DFT results

We ran PET-OMAD-S (machine-learned potential) on VTa3N4 (vanadium tantalum nitride) [P-6m2, #187] and found that its minimum optical phonon frequency ω_min at the Γ point (imaginary modes negative) is 95.23 1/cm.
When CaAuAs (calcium gold arsenide) [F-43m, #216] is calculated with LDA, the minimum optical phonon frequency ω_min at the Γ point (imaginary modes negative) is 106.8 1/cm.